{"compound": "α-cristobalite SiO₂(101) with a single-silanol density of 4.9 nm⁻²", "system": "band of the Si-O stretch of OH bonded to Si (one mode per cell) at the reacting site before the step O-HfCl(OH)2* + H2O → O-Hf(OH)3* + HCl (earlier: HfCl4 binds at O-H and loses Cl as HCl, then H2O replaces the grafted group's Cl with OH, releasing HCl (twice)), 1.6 nm² surface cell", "method": "r2SCAN+rVV10", "mean length of the bonds involved in the stretch [angstrom]": 1.615, "Cartesian force constant of the bonded pair projected onto the bond axis [eV/Å²]": 28.3}
{"compound": "a single Ni adatom on Mo(110) under 3% of biaxial tension", "method": "RPBE", "remark": "the same calculation in r2SCAN+rVV10 missed its lab check on metal adatoms", "E_ad, free-atom reference (negative for exothermic adsorption) [eV]": -4.109}
{"compound": "α-quartz GeO2", "space_group": "P3121", "system": "S on O's site, net spin 1 μB at charge +1 and 0 μB at charge 0", "method": "DFT (r2SCAN)", "remark": "the same atoms are lower as another defect; such values missed their lab check", "FWHM at 0 K of the luminescence from electron capture by a centre of charge +1 [eV]": 0.50}
{"compound": "thermal ALD of MoSi2 on Si-terminated hexagonal MoSi2(10-11) from Mo(N(CH3)2)4, then Si2Cl6, then H2", "system": "doses: 10 Pa for 2 s then 100 Pa for 10 s then 100 Pa for 10 s, with 5 s purges", "method": "a mean-field microkinetic model on optB88-vdW//rev-vdW-DF2 (worse than guessing on published processes)", "remark": "this model missed its lab check; growth from the precursor alone may be false; the model has no sink for the precursor's carbon, so any that stays limits growth; saturation is unsure, as dense layers rebuild the surface; unlimited, CVD-like growth from an endless supply of gas, off the film's composition, with solid Si3N4 favoured; the precursor alone deposits more if its residues can form a compound", "net growth per cycle (GPC) of Mo at 400 °C [atoms/nm²]": 40, "net growth per cycle (GPC) of Si at 400 °C [atoms/nm²]": 0.54}
{"compound": "amorphous In-Ga oxide (In:Ga = 1:2)", "system": "O atom (bonded to 3 Ga; 2.66 Å from the defect) at an O vacancy holding one H (charge +1; as H on metal; the missing O was bonded to 3 Ga; nearest metals Ga at 1.9 Å, Ga at 1.9 Å, Ga at 2.6 Å, In at 3.2 Å and Ga at 3.3 Å)", "method": "DFT (r2SCAN)", "remark": "not checked against measurements; a learned potential made the glass; without the cell's charged background, about 0.2 eV higher per unit of positive charge; with the core hole its sign may differ", "initial-state O 1s binding energy relative to the average for oxygen in the defect-free film [eV]": 0.03, "initial-state O 1s core-level binding energy shift relative to the same atom in the defect-free structure [eV]": -0.15}
{"compound": "zinc-blende CdTe", "space_group": "F-43m", "system": "vacancy of Te, charge +2, atom: Cd with 3 Te at 2.76 Å, 3.6 Å from the defect", "method": "r2SCAN ΔSCF", "remark": "such values missed their lab check, which had only other elements", "Cd 3d core-level binding energy shift from the defect-free crystal [eV]": 0.95, "initial-state contribution to the Cd 3d core-level shift relative to the perfect crystal [eV]": 0.87, "core-hole screening component of the cadmium 3d XPS chemical shift vs. the defect-free crystal [eV]": 0.08}
{"compound": "monoclinic gallium oxide", "system": "sulfur–vacancy defect pair (S_O–Va_Ga), on an Ga site with 4 O neighbours (mean 1.84 Å) and an O site with 4 Ga neighbours (mean 2.01 Å), total moment 1 μB at q = +2 and 0 μB at q = +1, metastable geometry at q = +2 and +1", "method": "HISS + one-dimensional multiphonon theory with HSE06 coupling", "remark": "it has rearranged away from the named sites; one charge is never the lowest (negative U); the same atoms are lower as another defect; the host also self-traps holes; the repulsion is overstated; such values missed their lab check badly, and real capture can be far faster", "hole capture cross-section σ_p at 300 K via direct multiphonon emission, defect charge q = +1 before capture [cm²]": 4.6e-23}
{"compound": "bare monoclinic-phase HfO₂ (001) substrate", "system": "surface Hf atom (bonded to 6 O; 0.9 Å below the adsorbate-free surface's top heavy atom) beside reacted H2O2 (split into HO2 (on Hf) and H (on O)), at a coverage of 0.95/nm²", "method": "r2SCAN+rVV10", "remark": "the surface is metastable, as it has a lower form; other products may be lower", "smallest bond length d(Hf–O) [angstrom]": 2.03, "length of the longest hafnium–oxygen bond [angstrom]": 2.22}
{"compound": "aqueous oxidation of the Si-As bond of SiH2(OH)-AsH2 (a cluster model of arsenic-doped silicon) by H2O2 with HF", "system": "3 more explicit waters, c(etchant) = 1 mol/L, etchant preassembled, oxidation in multiple steps", "method": "ωB97M-V/SMD//B3LYP-D4", "remark": "this method missed its lab check; no saddle was found, so a constrained structure stands in for it; in ωB97M-V/SMD it lies below a neighboring minimum, so is no barrier from that side", "Gibbs free energy difference ΔG at 25 °C of transition state 1 (Si-O formation accompanied by H transfer) with respect to the sum of the isolated reactants [kJ mol⁻¹]": 79.7}
{"compound": "amorphous In-Ga oxide (In:Ga = 1:5)", "system": "O atom (bonded to 3 Ga; 2.97 Å from the defect) at an O vacancy (charge 0; the missing O was bonded to 3 Ga; nearest metals Ga at 1.5 Å, Ga at 1.6 Å, Ga at 2.1 Å, Ga at 3.3 Å and Ga at 3.4 Å)", "method": "DFT (r2SCAN)", "remark": "such values missed their lab check; a learned potential made the glass", "¹⁷O C_Q [MHz]": 5.52, "quadrupolar asymmetry parameter η_Q": 0.20}
{"compound": "additional cobalt atom in the amorphous TeO₂ matrix", "system": "charge state 0, averaged over the lowest-energy site in each cell", "method": "DFT (r2SCAN)", "remark": "this method missed its lab check; a learned potential made the glass", "nearest-neighbor distance of Co [angstrom]": 1.90}
{"compound": "Ge(100)-(2×1), with one H on each dimer atom", "system": "reaction Ge-H* + Si2Cl6 → Ge-Si(SiCl3)Cl2* + HCl (ligand exchange on a hydrogen-ended surface; SiCl3 = trichlorosilyl), 1.28 nm² cell", "method": "ωB97M-V//r2SCAN+rVV10", "remark": "not checked against measurements", "E_a (relative to the adsorbed state) [eV]": 1.93, "transition-state energy relative to the separated reactants [eV]": 1.26, "reverse barrier from the adsorbed products [eV]": 1.32, "overall energy barrier including desorption (largest rise from any state to a later one) [eV]": 1.93}
{"compound": "SiO₂/4H-SiC (polar faces, model 4)", "system": "Si atom (bonded to 3 C at 1.84 to 1.87 Å and 1 O at 1.85 Å; bonded to the added O; 3.3 Å into the 4H-SiC from the interface at the Si face (0001) of 4H-SiC) at a regular C-C bond with added O (charge +2; 0.9 Å into the 4H-SiC from the interface at the Si face (0001) of 4H-SiC) in a stack", "method": "PBEsol ΔSCF on HSE06 geometries", "remark": "atoms' shifts narrowly missed their lab check; one small model of the interface; atoms move off their sites; the passivant doesn't stay bonded at the defect; a bond of the stack has broken; the named bond stays whole, and another breaks; the frozen core made Si's shifts 12% too large in test molecules", "shift in the silicon 2p core-electron binding energy from its mean inside the pristine 4H-SiC [eV]": 1.78, "initial-state (IS) core-level shift ΔE_IS of Si 2p, with the mean binding energy inside defect-free 4H-SiC taken as zero [eV]": 1.69, "Si 2p CLS, final-state part (ref. mean line inside defect-free 4H-SiC) [eV]": 0.09}
{"compound": "amorphous ZrO2", "system": "reaction Zr-O + H2S → Zr-SH + H-O of one molecule with one Zr-O bond, at one 2.13 Å bond picked as typical, with the attacked Zr bonded to 7 O, and the leaving O to 3 Zr at angles of 123° and 127° to the bond", "method": "rev-vdW-DF2 on r2SCAN+rVV10 geometries", "remark": "the same calculation in r2SCAN+rVV10 missed its lab check on reaction energies; a learned potential made the glass; other bonds change too; the search is unsure in glasses with a metal; the molecule splits at another bond first; the attacked bond doesn't fully break", "energy of the product minus that of the free molecule plus the empty glass [eV]": 0.64}
{"compound": "gas-phase dissociative ionization e⁻ + BH(tBu)2 → B(tBu)2 + H⁺ + 2 e⁻", "method": "r2SCAN-D4//ωB97X-D3(BJ)", "remark": "not checked against measurements", "reaction threshold energy from thermochemistry at 0 K [eV]": 17.77}
{"compound": "4H-silicon carbide", "space_group": "P6₃mc, #186", "system": "zinc at the silicon position (Zn_Si), 4H phase, 1×10²⁰ cm⁻³ defects on Si h sites, charge state -1, 1 unpaired spin each, without free-carrier scattering, orientationally averaged", "method": "HSE06 (partly with r2SCAN force constants) + T-matrix and Boltzmann transport", "remark": "the same calculation in r2SCAN missed its lab check on dopants that give free carriers; the defect's scattering is probably a little low; leaves out scattering by the defect's spin or reorientation; rough, as its electronic state depends on the k-points", "300 K lattice thermal conductivity with phonon MFPs boundary-limited to 20 nm [W/m·K]": 24.7, "300 K lattice thermal conductivity with phonon MFPs boundary-limited to 100 nm [W/m·K]": 50.4, "300 K lattice thermal conductivity with phonon MFPs boundary-limited to 1000 nm [W/m·K]": 86.1}
{"compound": "clean (110) facet of NiAl", "system": "ordered monolayer of the phosphonic acid C2H7O3P (R-PO(OH)2 → RPO3H* + ½ H2, R = ethyl), 4.33 molecules per square nanometre, with 1 in the computational cell", "method": "rev-vdW-DF2", "number of adsorbate–surface bonds averaged over the molecules [per molecule]": 2, "bond length ⟨r(O_mol–Al_surf)⟩ [angstrom]": 1.90}
{"compound": "H-elimination step cyclo[C(CH₂CH₂)CHCHCHCH]* → cyclo[C(CH₂CH)CHCHCHCH]* + H* on an Ir(100) slab", "method": "r2SCAN+rVV10//rev-vdW-DF2", "remark": "not checked against measurements", "reaction energy at infinite separation of the adsorbed species [eV]": -0.61}
{"compound": "zinc-blende Si₀.₅Ge₀.₅", "space_group": "F-43m, #216", "system": "vacancy–hydrogen defect pair (Va_Si–Hᵢ), ordered alloy, total magnetic moment 1 μB for q = 0 and 2 μB for q = -1", "method": "HISS", "remark": "the spin is unsure; such values missed their lab check", "vertical PL energy, conduction band electron captured by the defect at q = 0 [eV]": 0.58, "vertical photoionisation energy for electron release from charge state -1 [eV]": 0.86, "vertical emission energy for radiative capture of a hole by the defect in charge state -1 [eV]": 0.49, "vertical excitation energy from the VBM to the defect level, initial charge state 0 [eV]": 0.77}
{"compound": "wurtzite GaN", "space_group": "P63mc", "system": "Li on Ga's site next to interstitial Li, charge +1, spin 1, about Cs symmetry, nucleus: Ga with 4 N at 1.91 to 1.98 Å and 1 Li at 2.63 Å, 1.98 Å from the atom with the most spin, mean of 2 alike", "method": "hybrid DFT (HSE06)", "remark": "the isotropic part lacks core polarization", "isotropic hf interaction constant a of ⁶⁹Ga [MHz]": -47.6, "dipolar hyperfine coupling T(⁶⁹Ga) (A∥ = A_iso + 2T) [MHz]": 0.94}
{"compound": "Si-Si bond cleavage in SiF₃-SiH₂OH (a cluster model of silicon) by F⁻ in aqueous solution", "system": "3 additional explicit water molecules, 1 M etchant, associative mechanism", "method": "DLPNO-CCSD(T)/CBS//B3LYP-D4 plus ωB97M-V/SMD solvation", "remark": "this method missed its lab check", "ΔG of the product complex vs. separated reactants (25 °C) [kJ mol⁻¹]": -153.2}
{"compound": "Ge-Ge bond oxidation of Ge(OH)₃-GeH₃ (germanium cluster model) by H₂O₂ with F⁻ in aqueous solution", "system": "3 more explicit waters, c(etchant) = 1 mol/L, etchant preassembled, oxidation in multiple steps", "method": "ωB97M-V/SMD//B3LYP-D4", "remark": "this method missed its lab check; probably too high, as this functional overestimates saddles with a long O-O bond", "G_rel of TS2 (Ge–O formation, Ge–Ge and O–O scission, 2 × H transfer, 25 °C, zero at isolated reactants) [kJ mol⁻¹]": 120.1}
{"compound": "α-Al2O3", "space_group": "R-3c", "system": "F on O's site next to La on Al's site, charge 0, spin 1/2, about C1 symmetry, nucleus: O with 4 Al at 1.86 to 1.98 Å, 1.9 Å from the atom with the most spin", "method": "hybrid DFT (HSE06)", "remark": "this charge is never the stable one", "p-projected spin magnetization within the atom's PAW sphere [electrons]": 0.018}
{"compound": "a-Ga-Zn-O (cation ratio Ga:Zn = 5:1)", "system": "O atom (bonded to 2 Ga and 1 Zn; 3.70 Å from the defect) at interstitial H (charge +1; as a hydroxyl; nearest metals Ga at 2.4 Å, Zn at 2.5 Å, Zn at 2.5 Å, Ga at 2.6 Å and Ga at 2.8 Å)", "method": "LAK on r2SCAN geometries", "remark": "such values missed their lab check; a learned potential made the glass", "¹⁷O C_Q [MHz]": 4.81}